Simulation summary

- Ta at the [1-10]-tilt Σ3 (112) coherent twin boundary in body-centered cubic Mo, solute coverage of 1.37 nm⁻²: r²SCAN (remark: this method missed its lab check; the solute's site lies off the boundary plane) segregation energy from its most stable site in bulk Mo (negative if bound) (most stable site) 0.03 eV